At the r2SCAN+rVV10 shifted to the HSE06 gap level, YIn₂AlS₆ (C2/c) shows a refractive index at 589 nm (at 19° from c) of 2.42, a refractive index at 589 nm (at 41° from a) of 2.50 and a refractive index at 589 nm (along b) of 2.52.
According to r²SCAN, MgPd₅Pt₂ (Pbam) has an interband ε2 (0.5 eV) of 135, an interband ε2 (0.75 eV) of 73, an interband ε2 (1 eV) of 50, an interband ε2 (1.25 eV) of 37, an interband ε2 (1.5 eV) of 31 and an interband ε2 (2 eV) of 20.
According to r²SCAN, Y₃Ag₂Si₄ (C2/m) has a field gradient Vzz (Ag) of 12.1 ×10²¹ V/m² and a field gradient's asymmetry (Ag) of 0.04.
At the r²SCAN level, Mn₂WAl (P4/mmm) shows a states at Fermi level with spin-orbit coupling of 0.46 per eV per atom and a cohesive energy with spin-orbit coupling of 4.47 eV/atom.